Calculated properties

* Mg4 O5 Sr1 (space group C2/m), under biaxial strain of +1.5% in the (001) plane: DFT-r2SCAN maximum distance from Sr to its first-shell neighbors 2.524 Å, εzz (z normal to the (001) plane) -1.997 %
* Mn1 O3 Sr2 (space group C2/c), under biaxial strain of -2% in the (001) plane: DFT-r2SCAN (remark: not the ground state) maximum distance from Sr to its first-shell neighbors 2.836 Å, εzz (z normal to the (001) plane) 1.864 %
* Ba1 O6 Ru2 Sr1 (space group Imm2), uniaxial strain ∥ [001]: -0.75%: DFT-r2SCAN maximum distance from Sr to its first-shell neighbors 3.062 Å, average strain perpendicular to the loading direction 0.239 %
* Ge1 O2 Sr2 Te2 (space group C2/m), under 3 GPa pressure: DFT-HSE06 maximum distance from Sr to its first-shell neighbors 2.544 Å, ΔV/V -5.594 %
* Ba5SrTi4O14 (space group Amm2), +0.5% uniaxial strain along [001]: DFT-r2SCAN maximum distance from Sr to its first-shell neighbors 2.827 Å, average strain perpendicular to the loading direction -0.110 %
* Sr2Cu3O5 (space group Cmmm), +1% biaxial strain in the (010) plane: DFT-r2SCAN maximum distance from Sr to its first-shell neighbors 2.643 Å, εzz (z normal to the (010) plane) -0.700 %
* Ba1 Bi4 Cd4 S2 Sr3 (space group Amm2): DFT-r2SCAN maximum distance from Sr to its first-shell neighbors 2.891 Å
* Cu2 O3 Sr1 (space group Pmmn), under 20 GPa pressure: DFT-PBEsol maximum distance from Sr to its first-shell neighbors 2.471 Å, ΔV/V -15.18 %
* Ag3 Ba2 Sn3 Sr1 Y3 (space group Imm2), under biaxial strain of +2% in the (100) plane: DFT-r2SCAN maximum distance from Sr to its first-shell neighbors 3.344 Å, εzz (z normal to the (100) plane) -1.846 %
* C1 Mo2 P2 Sr2 (space group C2/m), under biaxial strain of +2% in the (100) plane: DFT-r2SCAN maximum distance from Sr to its first-shell neighbors 2.871 Å, εzz (z normal to the (100) plane) -1.619 %
* Ni1 Pb2 Sr1 (space group Cmcm), under 1.5 GPa pressure: DFT-r2SCAN maximum distance from Sr to its first-shell neighbors 3.844 Å, ΔV/V -2.651 %
* SrZrSe3 (space group Pnma), +1% uniaxial strain along [001]: DFT-r2SCAN maximum distance from Sr to its first-shell neighbors 3.508 Å, average strain perpendicular to the loading direction -0.342 %